DFT results

an adlayer of dmap on Al-terminated NiAl(100) (1.0 nm² cell, dmap: 1-dimethylamino-2-propoxide) was studied in RPBE//rev-vdW-DF2 (remark: not checked against measurements), where its mean formation energy per adsorbate (1.0 per nm², against CH4(g), H2O(g), NH3(g) and H2(g)) equals 4.29 eV, its mean formation energy per adsorbate (2.0 per nm², against CH4(g), H2O(g), NH3(g) and H2(g)) equals 4.64 eV, its mean formation energy per adsorbate (3.0 per nm², against CH4(g), H2O(g), NH3(g) and H2(g)) equals 5.05 eV and its mean formation energy per adsorbate (4.0 per nm², against CH4(g), H2O(g), NH3(g) and H2(g)) equals 5.06 eV.
an adlayer of acac on Al-terminated Ni2Al3(10-11) (1.93 nm² cell, acac: acetylacetonate) was studied in optB88-vdW//rev-vdW-DF2 (remark: not checked against measurements; the surface itself rearranges; at best metastable in rev-vdW-DF2; a forced packing, past saturation), where its mean formation energy per adsorbate (4.7 per nm², against CH4(g), H2O(g) and H2(g)) equals 3.51 eV.
Within rev-vdW-DF2, Cl adlayer on the Rh(100) surface (A = 1.16 nm²) (remark: lies above a mixture of thinner and denser layers in rev-vdW-DF2) is found to have a mean formation energy per adsorbate (11.2 per nm², against Cl2(g)) of -1.53 eV.
adsorbed layer of P atoms on Al/Ru-terminated RuAl(110) (A = 1.01 nm²) was studied in optB88-vdW//rev-vdW-DF2 (remark: not checked against measurements), where its mean formation energy per adsorbate (1.0 per nm², against PH3(g) and H2(g)) equals -1.94 eV, its mean formation energy per adsorbate (3.9 per nm², against PH3(g) and H2(g)) equals -1.97 eV, its mean formation energy per adsorbate (5.9 per nm², against PH3(g) and H2(g)) equals -1.65 eV, its mean formation energy per adsorbate (7.9 per nm², against PH3(g) and H2(g)) equals -1.47 eV, its mean formation energy per adsorbate (9.9 per nm², against PH3(g) and H2(g)) equals -1.34 eV and its mean formation energy per adsorbate (11.8 per nm², against PH3(g) and H2(g)) equals -1.19 eV.
Within RPBE//rev-vdW-DF2, an adlayer of atomic Al on Al/Cu-terminated η2-CuAl(001) (axes b < c < a) (1.23 nm² cell) (remark: not checked against measurements; the surface itself rearranges) is found to have a mean formation energy per adsorbate (16.2 per nm², against Al(s)) of 0.05 eV.
Within r2SCAN+rVV10//rev-vdW-DF2, an adlayer of atomic O on Al/Cu-terminated θ-CuAl2(101) (1.41 nm² cell) (remark: not checked against measurements) is found to have a mean formation energy per adsorbate (0.7 per nm², against O2(g)) of -4.21 eV.
Within optB88-vdW//rev-vdW-DF2, the iridium (100) surface with adsorbed CH3C (A = 1.19 nm²) (remark: a forced packing, past saturation) is found to have a mean formation energy per adsorbate (10.9 per nm², against CH4(g) and H2(g)) of 1.64 eV.